Simulation summary

We ran transition-state theory on optB88-vdW//r²SCAN+rVV10 (no better than guessing on published processes) on the initial uptake of bis(ethylbenzene)molybdenum after the inhibitor acetic acid (100 Pa; a layer with a one-molecule gap in each cell wherever it stays) on bare W(110) versus amorphous Si3N4 with 4.3 NH2 and 4.3 NH per nm² (10 Pa precursor partial pressure) (remark: r2SCAN+rVV10 missed its lab check on sticking probabilities; first steps on ideal surfaces, not a film's selectivity; one patch of a glass that a learned potential made; the slab has a lower form; this approach missed its lab check on selectivity; uptake on Si3N4 is rough; uptake on W(110) is rough) and found that its decadic logarithm of the uptake rate ratio r(W(110))/r(Si3N4) at 250 °C is -6.1 and its decadic logarithm of the uptake rate ratio r(W(110))/r(Si3N4) at 350 °C is -5.1.